Simulation summary

Crystal  Space group  Case  Method  Remark  Result
monoclinic BaSrAg2Sb2Se6  Pm  -  DFT (PBEsol)  -  shear modulus (Hill average) 20.47 GPa; Young's modulus (Hill average) 52.62 GPa; highest zone-centre vibration of the computed cell 170.9 cm⁻¹; energy of mixing from BaAgSbSe3 and SrAgSbSe3 in the P21/m structure 3.111 meV/atom; Poisson's ratio (Hill average) 0.285; longitudinal speed of sound in a polycrystal 3.350 km/s
orthorhombic ordered Ta5Ge2.5Si0.5  F222  point defect Zr_Ta (4-fold site), on 1 of 20 sublattice sites  HSE06 hybrid DFT  -  density of states within about 0.4 eV of the Fermi level 0.269 states/eV per atom
ZnP2O4H4  Pmma  neutral P interstitial, 44-atom cell  optB86b-vdW  -  net spin moment of the cell 1 μB; largest spin moment on one atom 0.372 μB
tetragonal HfNiGe2  P4/nmm  -  MACE-MPA-0 (machine-learned potential)  without LO-TO splitting  top optical phonon 242 cm⁻¹
trigonal InAuSb2  P3m1  -  r2SCAN meta-GGA  -  lattice constant a 4.338 Å; lattice constant c 7.785 Å; density 7.268 g/cm³; mean distance to the nearest neighbour 2.713 Å; shortest distance between two atoms 2.675 Å
tetragonal B5N4P  I-4  (1 0 0)-oriented surface, film 6.0 angstroms in thickness  HSE06 hybrid DFT  -  electron affinity 3.6 eV
monoclinic RuCu4Al5  Cm  neutral point defect V_Cu (next to 6 Al, 3 Cu and 1 Ru), 30 atoms per supercell, pure elements as reference  DFT (PBEsol)  -  defect formation energy 1.5 eV
trigonal MgYNi2Ga2  P-3m1  (11-20)-oriented surface, film 4.2 angstroms in thickness  DFT (PBEsol)  -  work function 3.9 eV
orthorhombic Pd2Ge3  Pnma  (0 0 1)-oriented surface, film 6.3 angstroms in thickness  r2SCAN meta-GGA  -  work function 4.5 eV
TaMoSe3Te  Pmm2  -  LDA+SOC  -  density of states within about 0.4 eV of the Fermi level 0.594 states/eV per atom
Ag2HgSnS2Te2  Fmm2  Cd substituting for Ag, 1 in 8  r²SCAN+rVV10  -  computed gap between filled and empty levels 0.000 eV
monoclinic Sn2Si6C7Ge  Cm  neutral point defect V_Sn (site 2 of 2), 32-site supercell  DFT (PBEsol)  -  density of states within about 0.4 eV of the Fermi level 0.170 states/eV per atom
AgCu3Ni2Sn2  R-3m  (11-20) surface, 4.3 Å film  DFT-LDA  -  work function 4.7 eV
Nb3SBr7  P3m1  sheet, 2 layers  optB88-vdW  doubtful  ionization potential 6.1 eV
orthorhombic La2Zn4SnGe3  C222  point defect Si_Ge (4-fold site), on 1 of 9 sublattice sites  optB88-vdW  doubtful: it includes the strain energy of another functional's geometry  substitution energy 0.4 eV
Sn3Te  P4/mmm  Sb substituting for Sn (next to 4 Sn and 2 Te), 1 in 24  PET-OMat-S (machine-learned potential)  -  substitution energy 0.1 eV
layered perovskite Sr2RuO4  I4/mmm  (100) surface, 9.6 Å film  DFT (PBEsol)  -  surface energy 1.2 J/m²
LuSbO4  P4/nbm  -  MACE-MPA-0 (machine-learned potential)  -  highest zone-centre vibration of the computed cell 705.5 cm⁻¹
tetragonal SnTiO3  P4mm  -  r2SCAN meta-GGA  -  lattice constant a 3.812 Å; lattice constant c 4.548 Å; density 5.391 g/cm³; mean distance to the nearest neighbour 1.954 Å; mean distance from Sn to its 8 nearest neighbours 2.593 Å
Ag2Al2SSe3  C2  -  DFT (PBEsol)  -  volume 23 Å³ per atom
orthorhombic Zn3Cd2S3Se2  Immm  -  MACE-MPA-0 (machine-learned potential)  -  volume 19 Å³ per atom
monoclinic Rb2SrSn2Se4  C2/m  (0 1 0)-oriented surface, film 8.4 angstroms in thickness  DFT-LDA  doubtful: it includes the strain energy of another functional's geometry  surface energy 0.4 J/m²
monoclinic Cd3HgSeTe3  Cm  (0 1 0)-oriented surface, film 11.3 angstroms in thickness  r2SCAN meta-GGA  -  ionization potential 5.5 eV
1:2 ordered perovskite Ba3CaTa2O9  -  point defect Nb_Ta, on 1 of 6 sublattice sites  r²SCAN+rVV10  -  substitution energy 0.7 eV
monoclinic ordered HfSe1.5Te0.5  P2/m  neutral point defect O_i, 24 atoms per supercell, pure elements as reference  MACE-MPA-0+D3(BJ) (machine-learned potential)  -  defect formation energy -2.5 eV
LaY3Po4  Pm-3m  -  DFT (PBEsol)  doubtful: the cell and its end members may not have kept one structure  energy of mixing from LaPo and YPo in the Fm-3m structure 20.21 meV/atom
RbK5P2  P3m1  -  r2SCAN meta-GGA  -  energy of formation -0.3 eV per atom
rhombohedral CdAt2  R-3m  2D form, thickness of 4 layers  HSE06+D3  -  mean distance to the nearest neighbour 3.086 Å; height between the outermost atoms 25.05 Å; mean spacing of the layers 7.163 Å
tetragonal CuSO4  P-42c  (1 0 1)-oriented surface, film 11.8 angstroms in thickness  DFT (PBEsol)  -  mean distance to the nearest neighbour 1.563 Å; distance between the film's outermost nuclei 10.12 Å; shortest distance between two atoms 1.429 Å
orthorhombic NbPtSi  Pnma  (0 0 1)-oriented surface, film 7.4 angstroms in thickness  r2SCAN meta-GGA  -  surface energy 2.3 J/m²
orthorhombic Hf4V4Si3Ge  Amm2  -  MACE-MPA-0 (machine-learned potential)  -  highest zone-centre vibration of the computed cell 354.2 cm⁻¹; energy of mixing from HfVGe and HfVSi in the I4/mmm structure -1.302 meV/atom
monoclinic TiAl5  C2/m  (0 1 0)-oriented surface, film 8.5 angstroms in thickness  DFT (PBEsol)  -  density of states within about 0.2 eV of the Fermi level 0.524 states/eV per atom